Simulation summary

LDA predicts that a Sc4SnBiN2(11-20) slab in P-6m2, hexagonal (5.0 Å film) has a WF of 3.6 eV. GAM gives gallium at the platinum position in MgScPtCu in F-43m, cubic (1 in 8) (remark: doubtful) a ΔE_sub of 0.6 eV. In the lab, CaF2 (Fm-3m) shows a band gap of 12.6 eV. PBE0-1/3 predicts that CaF2 in Fm-3m has a theoretical maximum bandgap in the neighbourhood of the Fermi energy of 11.15 eV and a theoretical energy separation between the highest filled and lowest empty states of 11.15 eV. r2SCAN predicts that CaCu3AuAl8 in C2/m has a V/N of 16 Å^3/atom.